Computed values

AgAl (R-3m), (11-20) surface, 7.4 Å film by optB88-vdW (remark: doubtful: it includes the strain energy of another functional's geometry) => surface energy 0.89 J/m²
SnSi13 (Cm), neutral Si vacancy (site 12 of 13), 42-atom cell by DFT-PBEsol => mean outward shift of the defect site's first shell of neighbours -0.420 Å, largest shift of a host atom 0.895 Å
Ge-I(001) slab, 17.1 Å film, hydrogen-capped by r2SCAN+D3(BJ) => electron affinity 3.56 eV
cubic Na₃LiI₄ (P4̄3m, cubic) by DFT-HSE06 => calculated widest gap near the Fermi level 4.839 eV, calculated gap between filled and empty levels 4.839 eV
rock-salt BaO (Fm-3m), (001) surface, 13.7 Å film by WC => electron affinity 0.47 eV; vs lab value: BaO (Fm-3m): electron affinity 1.3 eV
trigonal In₂SeS (P3m1, trigonal), two-dimensional structure, 2 layers by PBEsol+D3(BJ) (remark: doubtful) => ionization energy 6.04 eV
Bi3SbTe6 (Pm), sheet, 1 layer by PET-MAD-S 1.6+D3(BJ) (machine-learned potential) => cleavage energy 0.33 J/m²
hexagonal CoCu(112̄0) slab (P6̄m2, hexagonal), 6.1 Å film by DFT-PBEsol => work function 4.57 eV